MACE-MPA-0 (machine-learned potential) run on wurtzite CdS, +1% biaxial strain parallel to (11-20) finished: E(ε) − E(0) = 1.177 meV per atom, ⟨σ_∥⟩ (tension positive) = 0.730 GPa
PET-OMat-S (machine-learned potential) run on Al₃PAs₂ in Imm2, orthorhombic, -3% biaxial strain parallel to (001) finished: E(ε) − E(0) = 15.05 meV per atom, ⟨σ_∥⟩ (tension positive) = -3.702 GPa